## InAlP$_2$ in P$\bar{4}$m2, #115, substitutional Li on the Al site
HSE results
remark: this charge state isn't settled
shortest Li–P bond length, q = +2: 2.58 angstrom
displacement of Li from the lattice site in charge state +2: 2.66 angstrom
shortest Li–P bond length, q = -1: 2.40 angstrom
displacement of Li from the lattice site in charge state -1: 0.03 angstrom
shortest Li–P bond length, q = -2: 2.42 angstrom
displacement of Li from the lattice site in charge state -2: 0.01 angstrom